DFT results

Calculations on the reaction [CH3O3S]* + HfCl4 → Cl* + [CH3O3S]HfCl3 at a full inhibitor layer of methanesulfonic acid (bound by MeSO3H + NH2* → CH3SO3* + NH3; 3.4 per nm²), less one molecule per cell, on non-crystalline Si<sub>3</sub>N<sub>4</sub> with 4.3 surface NH<sub>2</sub> and 4.3 surface NH per square nanometer (slab cell with a surface area of 1.16 nm²) with r2SCAN+rVV10 (remark: one patch of a glass that a learned potential made; the slab has a lower form) yield a QTAIM charge of the reacting Si atom at the transition state of 3.17 e, a QTAIM charge of the reacting O atom at the transition state of -1.42 e, a QTAIM charge of the reacting Hf atom at the transition state of 2.52 e and a QTAIM charge of the reacting Cl atom at the transition state of -0.76 e.
With ωB97X-D3(BJ), we obtain for gaseous Mo(CO)(PF3)⁺ (sextet, cation of: carbonyl(trifluorophosphine)molybdenum) (remark: a ground state's spin is unsure) an interatomic distance d(Mo-C) of 2.261 Å, an interatomic distance d(Mo-P) of 2.575 Å and a C–Mo–P angle of 179 °.
Calculations on a Zn atom (bonded to 4 O at 1.91 to 2.05 Å) in a-InGaZnO<sub>4</sub> (cooling rate 270 K/ps) (pristine, quenched model 4) with r2SCAN (remark: such values missed their lab check; a learned potential made the glass) yield a ⁶⁷Zn quadrupole coupling constant (C_Q) of 21.4 MHz and an electric-field-gradient (EFG) asymmetry η of 0.30.
With optB88-vdW//rev-vdW-DF2, we obtain for Rh(111): SiH<sub>3</sub>OC(CH<sub>3</sub>)(CHC(CH<sub>3</sub>)(O))* -> SiH<sub>2</sub>OC(CH<sub>3</sub>)(CHC(CH<sub>3</sub>)(O))* + H* (remark: the same calculation in rev-vdW-DF2 missed its lab check; a lower, chelated state may have been missed; the path may rise further; the barrier may be far too high, as the path may not begin at the reactant's lowest pose; it probably has a faster way to split; only an estimate, as no saddle converged; a reactant or product has no intact minimum; further bonds break past the saddle) an activation energy from the adsorbed reactant of 0.91 eV.
With a collision-limit estimate on CCSD(T)//PBE0-D3(BJ), we obtain for the gas-phase reaction MnCp(CO)2(N2) → MnCp(CO)(N2) + CO (remark: not checked against measurements) an upper bound on log10(k∞/s⁻¹) at 200 °C of -2.6, an upper bound on log10(k∞/s⁻¹) at 300 °C of 1.1 and an upper bound on log10(k∞/s⁻¹) at 400 °C of 3.8.
Calculations on a vacuum-separated HfO<sub>2</sub> (101) slab containing 5 cation planes and constructed from the tetragonal structure (space group P42/nmc) (indices based on a 3.6 × 3.6 × 5.2 Å unit cell, F substituted for 1 O per 45 Å² on each face, 2 F per O removed) with LDA on r2SCAN+rVV10 geometries (remark: not checked against measurements; it may have no barrier to the lower form; only metastable) yield a surface energy per unit area (mean of both faces, relative to the crystal and free HF and H2O at 0 K) of 0.54 J/m2, an E − E<sub>ref</sub> (ref.: bulk monoclinic P21/c with isolated HF and H<sub>2</sub>O at 0 K) of 265.4 meV per cation, a reaction energy relative to the bare film per O replaced by 2 F, consuming HF and releasing H<sub>2</sub>O (negative if favorable) of -2.614 eV and an absolute vacuum-level difference between the two surfaces of 0.00 eV.
Calculations on the reaction Ru(CH2CHCH2)2* + H* → Ru(CH2CHCH2)* + CH3CHCH2* on Ru(0001) with r2SCAN+rVV10//rev-vdW-DF2 (remark: the same calculation in rev-vdW-DF2 missed its lab check; the barrier may be far too high, as the path may not begin at the reactant's lowest pose) yield a ΔE‡ from the separately adsorbed reactants of 1.81 eV.
Calculations on an isolated slab with 6 metal-atom layers built from bulk P21/c Hf<sub>0.5</sub>Zr<sub>0.5</sub>O<sub>2</sub> in the (100) orientation (alternating Hf and Zr planes, -3% biaxial strain, clean surfaces) with LDA on r2SCAN+rVV10 geometries (remark: not checked against measurements) yield a surface energy per unit area (mean of both faces, relative to the equally strained crystal) of 2.03 J/m2, a ΔE vs. unstrained bulk m-phase (P21/c) of 581.3 meV per cation, a relative energy of the identically strained bulk counterpart (unstrained monoclinic P21/c bulk taken as zero) of 36.7 meV per cation and an absolute vacuum-level difference between the two surfaces of 0.00 eV.
With RPBE//rev-vdW-DF2, we obtain for atomic B adsorbate on the NiSi<sub>2</sub>(111) surface with Si termination (remark: the same calculation in rev-vdW-DF2 missed its lab check) an E<sub>f</sub> (vs. BH<sub>3</sub>(g), H<sub>2</sub>(g)) of 0.64 eV.
With r2SCAN+rVV10 on rev-vdW-DF2 geometries, we obtain for an ordered monolayer of the thiol C12H26S (R-SH → RS* + H*, R = dodecyl, H* on a surface anion) on bare rutile SnO2(110) (packing density 3.11 molecules/nm², 2 per supercell) (remark: this kind of calculation missed its lab check; sensitive to the slab's thickness; such changes were mostly too negative) a ΔWF upon coating (vacuum-level offset, band bending not included) of -1.42 eV.
Calculations on a surface Al atom (bonded to 6 Ni and 2 Al, and to O of the adsorbate; 0.2 Å above the adsorbate-free surface's top heavy atom) beside intact adsorbed AlMe2(OiPr) on bare NiAl(110) (coverage 1.08 per nm²) with PBEsol ΔSCF on r2SCAN+rVV10 geometries (remark: its lab check passed, but had no case like this) yield an aluminum 2p3/2 core-electron binding energy shift (ΔCEBE) from the same level in the substrate of 0.32 eV.
Calculations on SiH<sub>3</sub> on Si(100)(2×1) with a single OH and a single H on each dimer, the OH groups aligned on one side of the row (coverage 0.85 per nm², reacted: SiOH4 (with OH from the surface, unbound)) with r2SCAN+rVV10 (remark: not checked against measurements; other products may be lower) yield a reactive adsorption energy from the gas (negative if exothermic) of -1.04 eV.
Calculations on the open ledge with line direction [11-2] on the (111)-oriented surface of Al (aluminum) (Fm-3m) (unreconstructed, monatomic step, from vicinal (465), terrace width 14.2 Å) with PBEsol (remark: the same calculation in r2SCAN+rVV10 missed its lab check) yield an energy to form one repeat length of step edge of 462 meV and an E<sub>step</sub> per unit length of 93.9 meV/Å.
Calculations on an In atom (bonded to 5 O; 2.51 Å from the defect) at interstitial H (charge -1; as a hydroxyl; nearest metals In at 2.5 Å, In at 2.6 Å, Zn at 2.6 Å, Zn at 2.8 Å and In at 2.9 Å) in amorphous InGaZnO_x (In/Ga/Zn molar ratio 1/1/2) with HSE06 on r2SCAN geometries (remark: such values missed their lab check, which had only other elements; a learned potential made the glass; metals trap two of the electrons, and in HSE06 such forms are almost never as stable as charge +1) yield an indium-115 quadrupolar coupling C_Q of 157 MHz.
Calculations on the water-solvated [AuCl<sub>2</sub>(OH)(H<sub>2</sub>O)] complex (square planar, S = 0) with B3LYP-D4/C-PCM with 12 explicit outer waters yield an average gold–chlorine bond length of 2.327 Å, an average Au–OH bond length of 1.975 Å, a mean Au–O(aqua) distance of 2.042 Å, a no. of H-bonds donated to outer H₂O of 2 and a H-bond count with outer waters (solute as acceptor) of 3.
Calculations on tricarbonyl(1,3-cyclohexadiene)ruthenium adsorbed on a full inhibitor layer of butylphosphonic acid (bound by BuPO3H2 + OH* → PC4H10O3* + H2O; 0.7 per nm²) on SiOCH model surface of methylated a-SiO<sub>2</sub> (2.8 Si-CH<sub>3</sub>/nm², 1.4 OH/nm²) (slab cell with a surface area of 1.45 nm²) with r2SCAN+rVV10 (remark: one patch of a glass that a learned potential made; the slab may have a lower form) yield a shortest adsorbate–surface C–O distance (C of the adsorbate, O of the surface) of 2.98 Å, a height of the precursor Ru atom above the topmost heavy atom of the undisturbed layer of 1.2 Å and a net Bader charge of the adsorbed molecule of -0.01 e.
Calculations on the gas-phase ion-pair formation e⁻ + GeMe(OH) → Ge(OH)⁺ + CH3⁻ + e⁻ with PBE0-D3(BJ)//ωB97X-D3(BJ) (remark: not checked against measurements) yield an E<sub>th</sub> (thermochemical, 0 K) of 9.71 eV.
Calculations on SiH<sub>3</sub>O⁻ formation from gaseous AlH(OSiH<sub>3</sub>) by electron-induced ion-pair dissociation, leaving AlH⁺ with ωB97M-V//ωB97X-D3(BJ) (remark: not checked against measurements) yield an E<sub>th</sub> (thermochemical, 0 K) of 9.16 eV.
Calculations on randomly located platinum vacancy defects (V_Pt) in PtSi (platinum silicide) (Pnma) (12.0 defects per 100 lattice sites, i.e. 24% of the Pt sublattice) with PBEsol (remark: the perfect host distorts too; a cell changed shape, which a film might not allow) yield a shortest Pt–Pt distance of 2.74 Å, a d<sub>min</sub>(Pt–Si) of 2.30 Å and a shortest Si–Si distance of 2.33 Å.
Calculations on the first intermediate species in the splitting of the Ge–O linkage of GeF<sub>3</sub>–OGe(OH)<sub>3</sub> (a molecular cluster model of GeO<sub>2</sub>) by H<sub>3</sub>PO<sub>4</sub> attack in water (3 further explicit waters, etchant at 1 mol/L, associative path; at this point: adduct) with ωB97M-V/SMD//B3LYP-D4 yield a Ge-O Wiberg bond order (bond to the leaving group) of 0.74, a charge of the central Ge in Knizia's intrinsic atomic orbital scheme of 1.89 e and a leaving O atom charge (IAO) of -0.93 e.
Calculations on the reaction 1/2 O2(g) → O(surface) on initially clean Ge(100)-p(2×2) with buckled dimers after adsorption of 6.3 O atoms per nm² (A = 1.28 nm² per surface cell) with r2SCAN+rVV10 (remark: this method missed its lab check on metals; a rebuilt layer, which a real surface needn't reach) yield a mean energy change of the reaction on going from zero to this coverage of -2.76 eV and a mean energy of reaction for raising the coverage from 3.1 per nm² to this value of -2.89 eV.
With r2SCAN, we obtain for a self-supporting film (orientation (10-10), thickness 0.84 nm) of MoP (molybdenum phosphide) (P-6m2) (thickness: 6 atomic layers, termination: asymmetric (P on top), adsorbate: H (ordered, top side only), coverage: 9.7 atoms/nm²) a vertical distance of hydrogen above the slab's uppermost atom of 1.41 Å and a closest contact distance from adsorbed hydrogen to any phosphorus atom of 1.41 Å.
With r2SCAN+rVV10, we obtain for a single Mo adatom on Ta_1ML/Mo(110) (pseudomorphic) (remark: the added element's arrangement is assumed) a nearest Ta neighbor distance in the transition-state geometry of the most favorable hop of 2.47 Å, a vertical distance above the clean surface's outermost atom at the saddle of the minimum-barrier hop of 1.96 Å, a Bader charge at the transition state for the most favourable hop of -0.36 e and a magnitude of the adatom's Hirshfeld spin moment at the transition state of the lowest-barrier hop of 1.14 μ_B.
With r2SCAN+rVV10//rev-vdW-DF2, we obtain for the elementary step CH<sub>3</sub>C(C)OH* + * → CH<sub>2</sub>C(C)OH* + H* on Ir(211) (remark: not checked against measurements) a reaction energy at infinite separation of the adsorbed species of -0.66 eV.
With a collision-limit estimate on r2SCAN-D4//PBE0-D3(BJ), we obtain for the gas-phase reaction Ta(OMe)5 → Ta(OMe)4 + OMe (remark: not checked against measurements) an upper bound on log10(k∞/s⁻¹) at 200 °C of -25.5, an upper bound on log10(k∞/s⁻¹) at 300 °C of -17.7 and an upper bound on log10(k∞/s⁻¹) at 400 °C of -12.3.
With r2SCAN, we obtain for S at the Cu(111)/B1-TaN(111) CSL interface (Ta termination) (on the most strongly compressed Cu site, 0.72 nm²/solute, 13:9 matched surface cells, rotated 13.9°, TaN strained by -2.3%/-2.3%) (remark: not checked against measurements; an idealized interface, with no sites tried inside the TaN; the partner has distorted) a segregation energy from substitutional solution in bulk copper (negative when the solute is bound) of -1.08 eV.
Calculations on an O atom (bonded to 2 In and 2 Ga; to 1 In and 2 Ga without the defect; 2.66 Å from the defect) at an O vacancy holding two H (charge 0; as two H on metals; the missing O was bonded to 1 In and 2 Ga; nearest metals Ga at 1.9 Å, Ga at 2.0 Å, In at 2.3 Å, In at 3.2 Å and Ga at 3.2 Å) in a-InGaO (In:Ga = 3:1) with r2SCAN (remark: such values missed their lab check; a learned potential made the glass) yield a ¹⁷O quadrupolar coupling constant C_Q of -2.32 MHz and an electric-field-gradient (EFG) asymmetry η of 0.21.
With r2SCAN+rVV10, we obtain for an inhibitor layer of methanethiol (bound by MeSH → CH3S* + ½ H2) on bare W(110) (1.48 nm² cell) (remark: this method missed its lab check on layers' densities and losses; its electronic state is in doubt) an incremental reaction energy per molecule from 0 to 0.7 molecules per nm² of -2.57 eV, an incremental reaction energy per molecule from 0.7 to 1.3 molecules per nm² of -2.56 eV, an incremental reaction energy per molecule from 1.3 to 2 molecules per nm² of -2.54 eV, an incremental reaction energy per molecule from 2 to 2.7 molecules per nm² of -2.50 eV, an incremental reaction energy per molecule from 2.7 to 4 molecules per nm² of -2.42 eV and an incremental reaction energy per molecule from 4 to 4.7 molecules per nm² of -2.09 eV.
Calculations on HCl adsorbed on bare RuO2(110) (coverage 0.85 per nm², reacted: split into Cl (on Ru) and H (on O), 1 Cl-H bond opened) with r2SCAN+rVV10 (remark: the slab's magnetism is unchecked; the slab's magnetism is probably much exaggerated) yield a non-local van der Waals contribution to the adsorption energy of -0.20 eV.
With rev-vdW-DF2, we obtain for the reaction Ti(N(CH3)2)(Cp)* → Ti(N(CH3)2)* + (Cp)* on Si-terminated C49-TiSi2(021) (axes a < c < b) (remark: this method puts whole depositions too far uphill) a reaction energy at infinite separation of the adsorbed species of 0.87 eV.
With PBEsol on rescaled r2SCAN geometries, we obtain for a self-supporting film (orientation (100), thickness 1.04 nm) of RhAl (rhodium aluminide) (Pm-3m) (7 atomic layers, symmetric Al termination) (remark: not checked against measurements; the relaxation wasn't fully converged) a formation energy per atom relative to the bulk compound at 0 K (chemical potential of excess atoms taken from aluminum metal) of 0.275 eV/atom and an excess energy per unit nominal surface area at 0 K with metallic aluminum as the reference for surplus atoms of 1.75 J/m2.
With binary-encounter-Bethe (BEB) theory on Hartree-Fock orbitals with an ωB97M-V threshold, we obtain for gaseous ZrMeF2 (name: difluoro(methyl)zirconium) (remark: not checked against measurements; Hartree-Fock's electronic state may differ from DFT's) a maximum total electron-impact ionization cross section of 8.93 Å² and an electron energy at which the ionization cross section peaks of 88 eV.